Calculated properties

Task: estimate the GGA-PBEsol result for a (001) film of HfIn2 (about 13 Å thick, with Ga for the outermost In).
Answer: mean nearest-neighbor separation 2.998 Å, out-of-plane distance between the outermost atoms 11.44 Å and minimum distance d_min from a substitution site to any atom in the rest of the slab 3.101 Å

Task: estimate the GGA-PBEsol result for the (100) surface of AmOCl in P4/nmm (7.9 Å film).
Answer: mean nearest-neighbor separation 2.437 Å, film thickness measured between the outermost atomic centers 6.046 Å and minimum atomic pair distance r_min 2.169 Å

Task: estimate the r²SCAN+D3(BJ) result for an isolated sheet of ordered SnS1.5Se0.5 in No. 8 (thickness of 2 layers).
Answer: mean nearest-neighbor separation 2.592 Å, out-of-plane distance between the outermost atoms 9.132 Å and mean interlayer spacing ⟨d⟩ 6.055 Å

Task: estimate the r²SCAN result for the Y6PtZn5 (010) surface in No. 65 (slab thickness = 22.3 Å).
Answer: mean nearest-neighbor separation 2.994 Å, film thickness measured between the outermost atomic centers 20.09 Å and minimum atomic pair distance r_min 2.882 Å